[HSE06 ΔSCF on r2SCAN+rVV10 geometries] HfO2(-111) (monoclinic, fluorinated, F coverage 18.3 nm⁻²), surface F atom (bonded to Hf; 0.5 Å below the adsorbate-free surface's top heavy atom) beside intact adsorbed BuSH, surface concentration Γ = 0.76 nm⁻² (remark: its lab check passed, but had no case like this; the surface is metastable, as it has a lower form; a bond of the surface opens): core-level F 1s binding energy (from the vacuum level of the adsorbate-free surface, calibrated to one measured line) = 691.16 eV